Simulation summary

crystal; space group; case; functional; remark; result
Ac2S2Te; P-3m1; -; PBEsol; -; atomic volume 32 Å³ per atom
InGaCuO4; Cm; -; PBEsol; -; computed energy gap 0.0 eV
Pb5SSe2Te2; Immm; (100) surface, 8.8 Å film; WC; doubtful: it includes the strain energy of another functional's geometry; specific surface energy 0.4 J/m^2
ilmenite-type calcium stannate; -; Y substitutional on Ca (Y_Ca), on 1 of 8 sublattice sites; PBEsol; -; substitution energy E_sub -0.1 eV